DFT results

With DFT (PBEsol), we obtain for Cu substituting for Ti at the Σ3 (112)[1-10] symmetric tilt grain boundary in rock-salt TiN (one solute atom per 0.88 nm²) (remark: not checked against measurements) a ΔE_seg for the lowest-energy segregation site, bulk TiN substitutional reference (negative = attractive) of -0.99 eV.